ScAu8Ag2 (space group C2/m), (100) surface, 21.4 Å film
functional: r2SCAN+D3(BJ)
work function: 4.3 eV